Calculated properties

[rev-vdW-DF2] MoO₂Br₂ on the Si-terminated (110) surface of Mo₅Si₃: shortest Mo–Si bond length between adsorbate and surface = 2.50 Å, shortest adsorbate-surface Mo-Mo bond length = 2.89 Å, shortest Br–Mo bond length between adsorbate and surface = 2.67 Å, shortest O–Si bond length between adsorbate and surface = 1.66 Å, intra-adsorbate Mo–Br bond length = 2.67 Å, intra-adsorbate Mo–O bond length = 2.00 Å
[optB88-vdW//rev-vdW-DF2] SiH₂I₂(ads) → SiHI₂(ads) + H(ads) on Si-terminated NiSi₂(111), CH₂CHCH₂-precovered at 5.2 nm⁻², slab area 1.15 × 10⁻¹⁴ cm² per cell (remark: the same calculation in rev-vdW-DF2 missed its lab check on clean surfaces' barriers; the surface itself rearranges; the layer has a lower arrangement that the search missed; the search may have missed a lower arrangement of the layer; the barrier may be too low, as DFT didn't follow the whole path): activation energy from the adsorbed reactant = 1.33 eV
[HSE06-D3(BJ) on r2SCAN+rVV10 geometries] one molecule of H₂S on a freestanding graphene monolayer missing two fused six-membered rings (10 atoms), with one hydrogen atom on each of the 8 pore-edge atoms (remark: r2SCAN+rVV10 missed its lab check on the few such cases measured): adsorption energy E_ads in the physisorbed state (negative when bound) = -0.277 eV
[optB88-vdW//rev-vdW-DF2] the reaction Mo(PhMe)2* → Mo(PhMe)* + PhMe* on Mo(110) precovered with 9.1 NH per nm², 1.75 nm² cell (remark: the same calculation in rev-vdW-DF2 missed its lab check on clean surfaces' barriers; the layer has a lower arrangement that the search missed; the path may rise further; only an estimate, as no saddle converged): activation energy from the adsorbed reactant = 0.63 eV